First-principles data

When tetragonal YTiCu₂ (space group #123) is calculated with PET-OMat-S (machine-learned potential), the K_0 is 88 GPa.
When BaSn3Te4 (space group Cmmm) is calculated with DFT (PBEsol), the K_0 is 42 GPa.